DFT results

TlInTe (Cmc21); MS1 (remark: doubtful: it includes the strain energy of another functional's geometry); mixing enthalpy with respect to P63/mmc In2Te and P63/mmc Tl2Te: 4.267 meV per atom